r2SCAN+U predicts that Sc₂VMoO₆ (space group R3) (600 K) has a 50% thermal conductivity accumulation frequency at 100 nm grain size of 105 cm-1 and a 90% thermal conductivity accumulation frequency at 100 nm grain size of 259 cm-1.
r2SCAN+rVV10 predicts that RbSm₂Ag₃Se₅ (space group Cmcm) has an ω_max of 199 cm-1, a highest zone-centre LO frequency of 199 cm-1, an average phonon frequency ⟨ω⟩ of 110 cm-1, a Debye temperature from the mean phonon frequency of 210 K, a maximum phonon gap of 8 cm-1 and a vibrational energy at 0 K of 20.4 meV/atom.